First-principles data

compound  system  theory  remark  result
a-InGaZnO$_{4}$  Zn atom (bonded to 4 O; to 5 O without the defect; 2.38 Å from the defect) at an O vacancy holding one H (charge -1; as H on metal; the missing O was bonded to 2 In and 1 Zn; nearest metals In at 2.0 Å, In at 2.1 Å, Zn at 2.4 Å, Ga at 2.8 Å and Ga at 2.9 Å)  LAK on r2SCAN geometries  such values missed their lab check; a learned potential made the glass; metals trap two of the electrons, and in HSE06 such forms are almost never as stable as charge +1  ⁶⁷Zn quadrupole coupling C_Q (eQV_zz/h) 36.7 MHz
amorphous In-Ga-Zn-O (In:Ga:Zn = 1:1:2)  Zn atom (bonded to 4 O; 3.67 Å from the defect) at an O vacancy (charge 0; the missing O was bonded to 1 In and 3 Zn; nearest metals In at 1.6 Å, Zn at 1.8 Å, Zn at 2.3 Å, Zn at 2.4 Å and Ga at 3.6 Å)  r2SCAN  such values missed their lab check; a learned potential made the glass  ⁶⁷Zn quadrupole coupling C_Q (eQV_zz/h) -18.9 MHz; quadrupolar asymmetry parameter η$_{Q}$ 0.52
amorphous In-Ga-Zn-O (In:Ga:Zn = 1:3:6)  Zn atom (bonded to 4 O; 3.63 Å from the defect) at interstitial H (charge -1; as H on metal; nearest metals Ga at 1.6 Å, In at 2.4 Å, Zn at 2.9 Å, Ga at 2.9 Å and Ga at 3.0 Å)  LAK on r2SCAN geometries  such values missed their lab check; a learned potential made the glass; usually not the lowest form at this charge  ⁶⁷Zn quadrupole coupling C_Q (eQV_zz/h) -17.5 MHz
amorphous In-Ga-Zn-O (In:Ga:Zn = 3:1:2)  Zn atom (bonded to 5 O; 3.50 Å from the defect) at an O vacancy holding one H (charge +1; as H on metal; the missing O was bonded to 2 In and 1 Ga; nearest metals In at 2.0 Å, In at 2.4 Å, Ga at 2.4 Å, Ga at 3.2 Å and Zn at 3.5 Å)  LAK on r2SCAN geometries  such values missed their lab check; a learned potential made the glass  ⁶⁷Zn quadrupole coupling C_Q (eQV_zz/h) 21.7 MHz
amorphous In-Ga-Zn-O (In:Ga:Zn = 1:1:4)  Zn atom (bonded to 4 O; 3.56 Å from the defect) at an O vacancy holding one H (charge -1; as H on metal; the missing O was bonded to 1 Ga and 2 Zn; nearest metals Zn at 1.6 Å, Zn at 1.7 Å, Zn at 2.1 Å, Zn at 2.2 Å and Zn at 3.3 Å)  HSE06 on r2SCAN geometries  such values missed their lab check; a learned potential made the glass; it may ionize in a larger cell; metals trap two of the electrons, and in HSE06 such forms are almost never as stable as charge +1; includes a lasting rearrangement of the glass  ⁶⁷Zn quadrupole coupling C_Q (eQV_zz/h) 14.3 MHz
amorphous In-Ga-Zn oxide (In:Ga:Zn = 1:3:2)  Zn atom (bonded to 5 O at 1.93 to 2.38 Å), defect-free, quenched sample 3  LAK on r2SCAN geometries  such values missed their lab check; a learned potential made the glass  ⁶⁷Zn quadrupole coupling C_Q (eQV_zz/h) 17.3 MHz
amorphous Ga-Zn-O with Ga:Zn = 1:2  Zn atom (bonded to 5 O; 3.62 Å from the defect) at interstitial H (charge -1; as H on metal; nearest metals Zn at 1.7 Å, Zn at 1.7 Å, Zn at 2.8 Å, Ga at 2.8 Å and Zn at 3.1 Å)  HSE06 on r2SCAN geometries  such values missed their lab check; a learned potential made the glass; usually not the lowest form at this charge  ⁶⁷Zn quadrupole coupling C_Q (eQV_zz/h) -23.9 MHz
amorphous In-Zn-O with In:Zn = 1:3  Zn atom (bonded to 4 O; 3.64 Å from the defect) at an O vacancy (charge 0; the missing O was bonded to 1 In and 3 Zn; nearest metals Zn at 1.4 Å, Zn at 1.8 Å, In at 2.0 Å, Zn at 2.5 Å and Zn at 3.1 Å)  HSE06 on r2SCAN geometries  such values missed their lab check; a learned potential made the glass; the structure isn't a minimum in HSE06  ⁶⁷Zn quadrupole coupling C_Q (eQV_zz/h) 24.4 MHz